Simulation summary

We ran r²SCAN on Ta2Pd9Au in P4/mmm, #123 and found that its average partial charge on tantalum by Bader partitioning is 1.63 e, its average partial charge on palladium by Bader partitioning is -0.33 e and its average partial charge on gold by Bader partitioning is -0.26 e.
We ran r2SCAN+U on Cs2RbCeCl6 in Fm-3m and found that its average partial charge on cesium by Bader partitioning is 0.92 e, its average partial charge on rubidium by Bader partitioning is 0.85 e, its average partial charge on cerium by Bader partitioning is 2.08 e and its average partial charge on chlorine by Bader partitioning is -0.80 e.
When Sr3InN in C2/m, #12 is calculated with r2SCAN+rVV10, the average partial charge on strontium by Bader partitioning is 1.25 e, the average partial charge on indium by Bader partitioning is -1.63 e and the average partial charge on nitrogen by Bader partitioning is -1.99 e.
We ran r²SCAN on Mg2Pd3As2 in C2/m and found that its average partial charge on magnesium by Bader partitioning is 1.62 e, its average partial charge on palladium by Bader partitioning is -0.66 e and its average partial charge on arsenic by Bader partitioning is -0.64 e.